DFT results

- MgPb2S2Se (P-3m1, no. 164), +2% biaxial strain parallel to (0001): SevenNet-l3i5 (machine-learned potential) softest optical mode frequency at q = 0 (negative if unstable) 38.77 cm⁻¹
- calcium disilicide (CaSi2) (P4_132, no. 213): r²SCAN softest optical mode frequency at q = 0 (negative if unstable) 60.29 cm⁻¹
- hcp silver: GFN1-xTB (tight binding) softest optical mode frequency at q = 0 (negative if unstable) 63.75 cm⁻¹
- SnSi7 (R3), at 4.5 GPa: GFN1-xTB (tight binding) softest optical mode frequency at q = 0 (negative if unstable) 56.37 cm⁻¹
- nickel zinc indium phosphide NiZnInP (P3m1, no. 156): SevenNet-0 (machine-learned potential) softest optical mode frequency at q = 0 (negative if unstable) 11.17 cm⁻¹
- GdNiAl3 intermetallic (I4mm, no. 107): MACE-MPA-0 (machine-learned potential) softest optical mode frequency at q = 0 (negative if unstable) 89.99 cm⁻¹
- Zr5CuPb3 intermetallic (P6_3/mcm, no. 193): GGA-PBE softest optical mode frequency at q = 0 (negative if unstable) 39.30 cm⁻¹
- indium aluminum antimonide InAlSb2 (R3m, no. 160), [0001] axis strained uniaxially by -3%: SevenNet-0+D3(BJ) (machine-learned potential) softest optical mode frequency at q = 0 (negative if unstable) 45.58 cm⁻¹
- K2Rb2Se3S3 (Cm, no. 8): GGA-PBE softest optical mode frequency at q = 0 (negative if unstable) 33.86 cm⁻¹
- zirconium silicon telluride (ZrSiTe) (P4/nmm, no. 129), -0.5% biaxial strain parallel to (100): DFT-LDA softest optical mode frequency at q = 0 (negative if unstable) 90.01 cm⁻¹
- cobalt nickel silicide CoNiSi (F-43m, no. 216), cell parameters taken from PtNiSi: PET-OMat-S (machine-learned potential) softest optical mode frequency at q = 0 (negative if unstable) 163.5 cm⁻¹
- tantalum pentoxide (Ta2O5) (Cmmm, no. 65), [010] axis strained uniaxially by +2%: CHGNet 0.3.0 (machine-learned potential) softest optical mode frequency at q = 0 (negative if unstable) 19.53 cm⁻¹
- zirconium silver zinc carbide ZrAgZnC2 (I-4m2, no. 119), -2.4% (001) biaxial strain, out-of-plane dimension fixed: PET-OMAD-S (machine-learned potential) softest optical mode frequency at q = 0 (negative if unstable) 60.53 cm⁻¹
- Sn2GeSi (R3m): SevenNet-l3i5 (machine-learned potential) softest optical mode frequency at q = 0 (negative if unstable) 59.00 cm⁻¹
- cinnabar-type mercury selenide (P3_221, no. 154), +2.25% (0001) biaxial strain, out-of-plane dimension fixed: PET-MAD-S 1.6+D3(BJ) (machine-learned potential) softest optical mode frequency at q = 0 (negative if unstable) 31.82 cm⁻¹
- La2GaAlS6 (C2/m): MACE-MPA-0 (machine-learned potential) softest optical mode frequency at q = 0 (negative if unstable) -34.68 cm⁻¹
- Ba2AsVO6 (P4/mmm, no. 123): PET-OMat-S (machine-learned potential) softest optical mode frequency at q = 0 (negative if unstable) -292.9 cm⁻¹
- Ir2Pd2GeSi (P-6m2, no. 187): PET-OMat-S (machine-learned potential) softest optical mode frequency at q = 0 (negative if unstable) -95.34 cm⁻¹
- Sn2CdZnPbS5 (I4mm, no. 107): PET-OMAD-S (machine-learned potential) softest optical mode frequency at q = 0 (negative if unstable) -132.1 cm⁻¹
- ThGa2 intermetallic (P6/mmm, no. 191), -1.5% biaxial strain parallel to (0001): GGA-PBEsol softest optical mode frequency at q = 0 (negative if unstable) 33.57 cm⁻¹
- magnesium hafnium titanium oxide Mg4HfTiO8 (P222_1, no. 17): SevenNet-0 (machine-learned potential) softest optical mode frequency at q = 0 (negative if unstable) 90.00 cm⁻¹
- Al3SbAs2 (P3m1, no. 156): SevenNet-0 (machine-learned potential) softest optical mode frequency at q = 0 (negative if unstable) 54.94 cm⁻¹
- anti-Ruddlesden-Popper Ca4P2O, +1.5% biaxial strain parallel to (110): DFT-LDA softest optical mode frequency at q = 0 (negative if unstable) 94.56 cm⁻¹
- chromium molybdenum oxide Cr3MoO12 (P4mm, no. 99): PET-MAD-S 1.6 (machine-learned potential) softest optical mode frequency at q = 0 (negative if unstable) -365.9 cm⁻¹
- CeAsO (P4/nmm, no. 129): MACE-MPA-0 (machine-learned potential) softest optical mode frequency at q = 0 (negative if unstable) 75.79 cm⁻¹
- NbSe2, sheet: revPBE softest optical mode frequency at q = 0 (negative if unstable) 121.5 cm⁻¹
- fluorite-type ScH2 (Fm-3m): r²SCAN softest optical mode frequency at q = 0 (negative if unstable) 997.4 cm⁻¹
- magnesium zinc oxide MgZnO2 (P3m1, no. 156), +2% biaxial strain parallel to (11-20): rigid-ion Morse (force field) softest optical mode frequency at q = 0 (negative if unstable) 125.4 cm⁻¹
- PtOS (P4/nmm): GGA-PBEsol softest optical mode frequency at q = 0 (negative if unstable) -358.6 cm⁻¹
- boron arsenide (BAs) (P-6m2, no. 187): DFT-LDA softest optical mode frequency at q = 0 (negative if unstable) -36.76 cm⁻¹
- indium gallium nitride InGaN2 (P3m1, no. 156): GGA-PBEsol softest optical mode frequency at q = 0 (negative if unstable) 104.3 cm⁻¹
- B2PN, freestanding sheet, ε_biax = +3% in plane: WC softest optical mode frequency at q = 0 (negative if unstable) 159.7 cm⁻¹